Calculated properties

Task: estimate the DFT (PBEsol) result for ordered CdSe0.8Te0.2 (I4/mmm, tetragonal).
Answer: lowest zone-center optical phonon frequency (negative if imaginary) 28.73 cm^-1, R(589 nm) 36.47 %, real part of the complex refractive index at 589 nm 3.942, optical extinction coefficient at a wavelength of 589 nm 0.631 and optical extinction coefficient at a wavelength of 193 nm 1.764

Q: What does r2SCAN meta-GGA give for an atomically thin sheet of molybdenum ditelluride (MoTe2)?
A: The electronic DOS in a window of about ±0.2 eV centered on the Fermi energy is 0.154 states/eV per atom.